Q: What does PBE0-D3(BJ) on r2SCAN+rVV10 geometries give for one HF molecule in amorphous phase of As2Se3 (most stable location in one simulation box, center-to-nearest-atom distance in undisturbed glass: 2.72 Å, shortest contact: H···Se 2.17 Å) (remark: not checked against measurements; a learned potential made the glass)?
A: The solution energy (relative to the free gas, negative if bound) is -0.45 eV.

Task: estimate the r2SCAN molecular dynamics result for a recoiling B atom in BN (hexagonal BN structure, bonded to 3 N, 192-atom cell at 0 K, at r2SCAN+rVV10's lattice, kicked about 3° off [11-20], 33° from pointing at a bonded neighbour, on a line that passes 0.1 Å from the B atom 2.5 Å ahead, one trajectory after a recoil of 81 eV).
Answer: number of boron vacancies remaining 0.00, number of nitrogen vacancies remaining 1, total number of atoms left in interstitial, off-lattice or antisite positions 1, number of atoms that replaced another atom of the same element 0.00 and final distance of the primary recoil atom from its original lattice site 0.0 Å